Calculated properties

diamond-cubic Ge in Fd-3m, Ga on Ge's site next to S on Ge's site, net spin 1 μB at charge 0 and 0 μB at charge -1 | HISS + one-dimensional multiphonon theory with HSE06 coupling (remark: it has rearranged away from the named sites; one vibration describes it poorly; such values missed their lab check badly, and real capture can be far faster) | direct multiphonon-emission cross section for conduction-band electron capture at 300 K, q = 0: 5.9e-15 cm²
product complex of the gas-phase abstraction Al(CH3CH(CH3)O)(CH3)2 + CF3 → Al(CH3CH(CH2)O)(CH3)2 + CHF3, doublet | r2SCAN-D4//ωB97X-D3(BJ) (remark: not checked against measurements) | ΔH_298 with respect to the isolated reactants: -37.2 kJ mol⁻¹
AlN(0001), with NH2 on three in four of the top Al atoms and NH3 on the rest, recoil ejection of Al(NH2) from the surface, kick along the outward normal to the group Al(NH2) as a whole, which has 3 Al-N bonds to the surface and whose Al lies 2.42 Å below the highest atom, 1.00 nm² cell at 0 K, one trajectory after a recoil of 13.92 eV, the departing fragment being the kicked atoms with any ligands that hung on them, less any that have broken away | r2SCAN molecular dynamics (remark: may be off, as the trajectory didn't conserve energy well) | highest inward force on the departing fragment: 7.04 eV/Å | rise of the departing fragment at the maximum attractive force: 1.01 Å
a-InGaO (In:Ga = 1:5), In atom (bonded to 5 O; 3.98 Å from the defect) at an O vacancy holding one H (charge +1; as H on metal; the missing O was bonded to 1 In and 2 Ga; nearest metals Ga at 1.7 Å, Ga at 1.8 Å, In at 2.6 Å, Ga at 3.3 Å and In at 3.7 Å) | LAK on r2SCAN geometries (remark: such values missed their lab check, which had only other elements; a learned potential made the glass) | C_Q(¹¹⁵In): 188 MHz
V2AlC in P63/mmc, Bi migration by the vacancy mechanism, on Al's site, paired with a vacancy of Al | r2SCAN (remark: not checked against measurements; activation energies built on it missed their lab check) | activation energy for migration within the (001) plane: 0.94 eV | energy of the highest solute–vacancy exchange transition state above the lowest-energy solute–vacancy pair: 0.48 eV
amorphous Ga-Zn oxide (Ga:Zn = 1:2), O atom (bonded to 1 Ga and 2 Zn; 2.85 Å from the defect) at an O vacancy holding one H (charge -1; as H on metal; the missing O was bonded to 4 Zn; nearest metals Zn at 1.8 Å, Zn at 1.8 Å, Zn at 2.0 Å, Zn at 2.2 Å and Ga at 3.1 Å) | HSE06 on r2SCAN geometries (remark: such values missed their lab check; a learned potential made the glass; it may ionize in a larger cell; metals trap two of the electrons, and in HSE06 such forms are almost never as stable as charge +1) | electric quadrupole coupling constant C_Q of the O-17 nucleus: 5.16 MHz
tetragonal SrTiO3(001) in a reconstructed, hydroxylated SrO-terminated form with OH shared between two Sr and lattice OH, after F substitution of 0.8 OH nm⁻², 1.21 nm² cell | r2SCAN+rVV10 | Bader charge state (average net charge) of newly added F attached to 2 Sr: -0.85 e | mean F-Sr bond length for added F bonded to 2 Sr: 2.451 Å
amorphous oxide with a metal composition of In:Ga:Zn = 1:3:6, O atom (bonded to 1 Ga and 2 Zn; 3.01 Å from the defect) (the higher in coupling of 2 such) at an O vacancy holding one H (charge -1; as H on metal; the missing O was bonded to 1 Ga and 2 Zn; nearest metals Ga at 1.8 Å, Zn at 1.9 Å, Zn at 2.5 Å, Ga at 2.9 Å and Zn at 3.4 Å) | LAK on r2SCAN geometries (remark: such values missed their lab check; a learned potential made the glass; it may ionize in a larger cell; metals trap two of the electrons, and in HSE06 such forms are almost never as stable as charge +1) | electric quadrupole coupling constant C_Q of the O-17 nucleus: 4.59 MHz
thermal ALD of Pt on Pt(111) using PtF6 and B2H6, doses: 10 Pa for 2 s then 100 Pa for 10 s, with 5 s purges | a mean-field microkinetic model on optB88-vdW//rev-vdW-DF2 (worse than guessing on published processes) (remark: this model missed its lab check; depends on steps whose barriers are unknown; saturation is unsure, as dense layers rebuild the surface; near this end, the outcome rests on a by-product's vapour pressure, which is very unsure) | ALD window lower temperature limit, 50–400 °C scan: 175 °C
adsorbate-free Si(100) with tilted dimers in a p(2×2) arrangement, band of the rock of CH3 bonded to Si (the 3rd highest in wavenumber of 3 such; one mode per cell) at the reacting site after the step SiMe3(NMe2) → SiMe3* + NMe2*, 1.2 nm² cell | PBEsol (remark: the product may have lower forms) | ω_harm: 651 cm⁻¹
isolated MgO(100) slab of 7 cation planes built from the B1 (Fm-3m) phase, 3×3 cell, bare, doped with 1 Sr for Mg per 79 Å² cell, dopants in the second cation layer | one-shot HSE06 on r2SCAN+rVV10 orbitals and geometries (remark: the same calculation in r2SCAN+rVV10 missed its lab check) | energy of segregation from the centre of the film (negative if favourable): -0.122 eV per Sr
Sb in place of one Ti atom 2.2 Å below the TiN(100) surface | RPBE on rescaled rev-vdW-DF2 geometries (remark: the same calculation in rev-vdW-DF2 missed its lab check on pure metals; run without spin, though it may be magnetic) | substitutional incorporation energy (Sb source: gaseous SbH3 minus 3/2 H2, Ti sink: crystalline Ti): 7.05 eV | E_seg (vs. equivalent site 4.2 Å deep, negative when this site is preferred): 0.25 eV
diffusion of the interstitial O along the coincidence interface of Pnma NiSi(010) with two sheets of graphene, matched at 4:21 surface cells, rotated by 12.6°, graphene strained by 2.4% and 1% | r2SCAN+rVV10 (remark: the same calculation in r2SCAN missed its lab check; an idealized interface; some host atoms leave their sites in the lowest form) | lowest-direction migration energy relative to bulk: 1.33 eV | migration barrier in the easiest direction minus the bulk's, plus the segregation energy: -2.19 eV
AlRu in Pm-3m, Mn_Al–Mn_Al defect pair, CsCl type structure, 108-site supercell, 4.23 Å apart, on lattice sites 4.22 Å apart, sharing 2 host neighbours, antiparallel moments | r2SCAN | change in relaxation volume upon pair formation: -0.1 Å3 | max. displacement of a matrix atom: 0.02 Å | Bader charge on Mn: 0.71 e | shortest manganese-ruthenium distance: 2.57 Å | displacement of Mn from the ideal lattice site: 0.00 Å
gaseous BH2(PH3), name: dihydrido(phosphine)boron | binary-encounter-Bethe (BEB) theory on G0W0 levels//ωB97X-D3(BJ) (remark: not checked against measurements) | ⟨σ_ion v⟩ for Maxwellian electrons at kT_e = 2 eV: 7.2e-16 m³/s | ⟨σ_ion v⟩ for Maxwellian electrons at kT_e = 3 eV: 3.6e-15 m³/s | ⟨σ_ion v⟩ for Maxwellian electrons at kT_e = 5 eV: 1.7e-14 m³/s | ⟨σ_ion v⟩ for Maxwellian electrons at kT_e = 10 eV: 7.1e-14 m³/s
zinc-blende GeSi, cadmium on the silicon site (Cd_Si), an ordered alloy, charge 0, spin 1, about C3v symmetry, nucleus: Ge with 3 Si at 2.36 to 2.38 Å and 1 Cd at 2.60 Å, with the most spin, mean of 3 alike | PBEsol on HSE06 geometries (remark: the ground state is unsure; probably depends on the cell's size; the isotropic part lacks core polarization) | isotropic component of the germanium-73 hyperfine tensor: -7.15 MHz | anisotropic ⁷³Ge hyperfine coupling constant b (A∥ = a + 2b): -4.11 MHz
Ni2Si in Pnma, bound Cl–vacancy pair, with the vacancy on the Si site,, Cl next to 9 Ni, including the vacancy's formation, Cl taken from Cl2 gas, removed Si referred to the pure element | PBEsol on rescaled r2SCAN geometries (remark: not checked against measurements) | solution energy without ZPE correction: 3.68 eV | solution energy E_sol with r²SCAN ZPE: 3.70 eV
rhombohedral AlLaO3, interstitial tungsten (W_i) | r2SCAN (remark: the spin is unsure; a lower state may be missing) | number of unpaired electrons in the +2 charge state: 2 | number of unpaired electrons in the -1 charge state: 1 | W site-projected magnetic moment inside the PAW augmentation sphere, defect charge +2: 1.39 μB | W site-projected magnetic moment inside the PAW augmentation sphere, defect charge -1: 0.80 μB
an antiparallel bilayer of HfS2 sliding from AbC AcB to AbC BaC stacking, under a vertical pressure of 4 GPa, sites lettered from the bottom, anions in capitals | rev-vdW-DF2 (remark: not checked against measurements; this method probably binds layers somewhat too strongly) | barrier height along the sliding path: 33.19 meV per unit cell | E_barrier/A for interlayer sliding: 2.929 meV Å⁻²
beta-Ga2O3 in C2/m, Cl on O's site next to Li on Ga's site, charge +1, spin 1, on the Ga site with 4 O at a mean 1.84 Å and the O site with 3 Ga at a mean 1.91 Å, about Cs symmetry, nucleus: Cl with 1 Li at 2.24 Å and 2 Ga at 2.35 Å, part of the defect, 3.01 Å from the atom with the most spin | r2SCAN on HSE06 geometries (remark: the isotropic part lacks core polarization; in a test radical the isotropic part was over 25% off the all-electron value) | ³⁵Cl isotropic HFCC: 1.71 MHz | ³⁵Cl dipolar hyperfine constant T (A∥ = a_iso + 2T): 2.07 MHz
second transition structure for Nb-N bond cleavage by HF in aqueous solution, NbO(OH)2-NHNbO(OH)2 cluster for the oxidised surface of a nitride of Nb, 3 further explicit waters, etchant at 1 mol/L, a path on which the metal first binds the new group; at this point: H transfer | ωB97M-V/SMD//B3LYP-D4 | bond order (Wiberg) of the Nb–N linkage to the departing fragment: 0.36 | net atomic charge of the niobium centre from intrinsic atomic orbitals: 1.80 e | charge of the departing N atom in the intrinsic atomic orbital basis: -0.95 e
SnF4 (001), ligand transfer F* + SiCl3(CH3) → Cl* + SiFCl2(CH3), which hands Cl to a top Sn atom (originally bonded to 6 F), 1.65 nm² cell | RPBE//r2SCAN+rVV10 (remark: r2SCAN+rVV10 missed its lab check on barriers) | reaction barrier with respect to the adsorbed reactant: 1.11 eV | transition state energy with respect to the separated reactants: 1.56 eV | reverse barrier from the adsorbed products: 1.98 eV | effective activation energy Ea,eff (largest uphill climb from any state to a later one, desorption included): 1.56 eV
an O vacancy with 2 N in place of 2 O beside it near the interface of amorphous HfO2 on amorphous In2O3, 1.0 Å into the amorphous HfO2 from interface 1 | r2SCAN (remark: one site in one model; one charge is only metastable; involves a charge at which two N have bonded as N2 or its anion; the defect moves or rebonds away from this site; an unsure charge correction; its depth differs with its charge; the same calculation in HSE06 missed its lab check) | +6/+5 trap level above the valence band edge of amorphous In2O3: 1.42 eV
clean InN(10-10) surface, reaction Mg(C5H5)2(g) → MgC5H5* + C5H5* (dissociative adsorption; MgC5H5 goes to the N atom and C5H5 to the In atom) at two bonded surface atoms (bare In and bare N), 1.61 nm² cell | rev-vdW-DF2//r2SCAN+rVV10 (remark: r2SCAN+rVV10 missed its lab check on barriers; a higher saddle may lie on the way; the saddle covers only a later part of the step; the saddle covers only part of the step; the saddle may be that of another motion) | reverse activation barrier with an intermediate as starting state: 0.11 eV